Computed values

crystal & space group & theory & remark & E_form [eV atom⁻¹] \\
\hline
Mo3HfS7Te & P3m1 & rVV10 & - & -0.9 \\
Al2SiO & I-42d, no. 122 & PBEsol & - & -0.9 \\
antiperovskite Cr3PtN & - & TPSS & not the ground state; doubtful & -0.3 \\
MgLaIrGe2 & I-4m2, no. 119 & LDA & - & -0.7 \\